In5GaPAs5 in Cm; DFT-r2SCAN; E_mix (ref. Ga6PAs5 and In6PAs5, both Cm) 8.538 meV atom⁻¹